Calculated properties

Task: estimate the DFT-PBEsol result for trigonal Pb₂SnCs₃I₉ (P3̄m1, #164) (remark: doubtful: the cell and its end members may not have kept one structure).
Answer: energy of mixing from CsSnI3 and CsPbI3 in the Pm-3m structure 0.882 meV/atom